Calculated properties

Calculations on P substituting for Se in an isolated 2H-WSe2 monolayer biaxially compressed by 2% with r2SCAN+rVV10 (remark: depends on the cell's size; a carrier spreads over the cell; not checked against measurements) yield a formation energy when neutral (from black P and solid Se) of 1.47 eV.